DFT results

ZnAlCr4S8 in F-43m by r²SCAN => net magnetic moment 0.90 μB per atom
K2TcF6 in P42/mnm by r²SCAN => net magnetic moment 0.33 μB per atom
EuTi(BO3)2 in R-3 by r²SCAN => net magnetic moment 0.70 μB per atom
VNiPt6 in P4/mmm by r²SCAN => net magnetic moment 0.00 μB per atom
La9In2Ga in P4/mmm by r²SCAN => net magnetic moment 0.17 μB per atom
PuSn2I6 in C2/m by r2SCAN+rVV10 => net magnetic moment 0.67 μB per atom
La3Rh6Sb2 in Im-3m by r²SCAN => net magnetic moment 0.04 μB per atom
Cu2P3O10 in P21/m by r²SCAN => net magnetic moment 0.20 μB per atom
Ag2SbO4 in P4122 by r²SCAN => net magnetic moment 0.00 μB per atom
Eu4AsS3 in I4/mmm by r2SCAN+rVV10 => net magnetic moment 3.38 μB per atom
TlCuTiF6 in P-31c by r²SCAN => net magnetic moment 0.00 μB per atom
CeFe2SiC in Cmcm by r²SCAN => net magnetic moment 0.00 μB per atom
V2CuZn in Pmma by r²SCAN => net magnetic moment 0.00 μB per atom
La2TiAu3Al4 in P-4m2 by r²SCAN => net magnetic moment 0.00 μB per atom
Sc2MnRh3 in Cmmm by r²SCAN => net magnetic moment 0.76 μB per atom
Zr2Fe5GaB2 in P4/mbm by r²SCAN => net magnetic moment 0.00 μB per atom
La2IrO5 in I4/m by r²SCAN => net magnetic moment 0.00 μB per atom
Na3Y3MoO8 in C2/m by r2SCAN+U => net magnetic moment 0.00 μB per atom
CsTlCuCl6 in C2 by r2SCAN+U+rVV10 => net magnetic moment 0.11 μB per atom
Na4FeI6F in F-43m by r2SCAN+U+rVV10 => net magnetic moment 0.00 μB per atom
Rb8Pt3O8 in C2/m by r2SCAN+rVV10 => net magnetic moment 0.00 μB per atom
Ta3Mo(PO4)6 in R3 by r2SCAN+U => net magnetic moment 0.09 μB per atom
Y2Ru3Ga in R-3m by r²SCAN => net magnetic moment 0.33 μB per atom
Na3Np2NbN6 in P-1 by r²SCAN => net magnetic moment 0.00 μB per atom